Computed values

Calculations on the etch step (*O)2Si(OH)2 + H2O(g) → (*O)Si(OH)3 + *OH (H2O breaking the Si-O back bond, with a neighbouring group of the surface as the proton's relay; once the site has reacted with 1 H2O) on α-cristobalite SiO₂(101) slab terminated by 4.9 single Si–OH groups per nm² of surface (lateral cell size: 1.63 nm²) with HSE06-D3(BJ)//r²SCAN+rVV10 (remark: not checked against measurements) yield a reactant adsorption energy (negative if bound) of -0.69 eV, a ΔE (separated reactants → product) of -0.07 eV and a reaction energy from separated reactants to product at the most favorable site found of -0.29 eV. With HSE06-D3(BJ)//r²SCAN+rVV10 with a ωB97M-V cluster correction, we obtain for the etch step Cl2(g) → Cl (on a further Br) + Cl (on a further Ge), with the surface's Ge-Br parted, which frees BrCl (the first reaction of Cl2 near the Ge-Ge back bond of (*Ge)3GeBr) on Ge(111), with one Br on each top Ge atom (1.25 nm² cell) (remark: not checked against measurements) an adsorption energy before reaction (negative if bound) of -0.16 eV and a ΔE_rxn (separated reactants → product) of -0.46 eV.